First-principles data

When HfPtS2Se2 (Pm) is calculated with HSE06@PBE, the computed band-gap energy is 0.9 eV. We ran PW91 on TaNbN2 (Pm) and found that its electronic density of states near the Fermi level (within about 0.4 eV) is 0.092 states/eV per atom. When PbSrZr2O6 (R3m) is calculated with PBEsol, the hole effective mass (harmonic mean over directions) is 1.512 m_e. When NbW2MoSe8 (P-6m2, No. 187) (-4.5% biaxial strain parallel to (0001)) is calculated with GFN1-xTB (tight binding), the computed band-gap energy is 0.0 eV. When BaZnOS (Cmcm, No. 63) (-1% uniaxial deformation along [100]) is calculated with r2SCAN, the E_strain is 0.650 meV per atom and the uniaxial stress (tension positive) is -1.069 GPa. We ran GFN1-xTB (tight binding) on a sheet of MoS2 and found that its hole effective mass (harmonic mean over directions) is 1.138 m_e. We ran PBE+D2 on B1-MoN (Fm-3m) (remark: doubtful: it includes the strain energy of another functional's geometry) and found that its ΔE relative to P63/mmc is 363.5 meV per atom. When B32 LiCd is calculated with r2SCAN, the atomic volume is 19 Å3/atom.